Simulation summary

According to r²SCAN, HgSeTe$_2$Zn$_2$ [C222, No. 21] has an enthalpy of formation of -0.35 eV atom⁻¹. At the MACE-MPA-0 (machine-learned potential) level, ordered YIn$_{0.5}$Ga$_{0.5}$CO [P3m1, No. 156] ((2+2) SL) shows an enthalpy of formation of -1.27 eV atom⁻¹. At the HSE12 level, BaSrMgZnN [Pmm2] (2 + 2 superlattice) shows a mean atomic volume of 25.9 A^3/atom. At the HSEsol level, Ge$_4$La$_2$NiPt [C2/m, No. 12] ((2+2) SL) shows an electronic density of states near the Fermi level (within about 0.4 eV) of 0.329 states/eV per atom.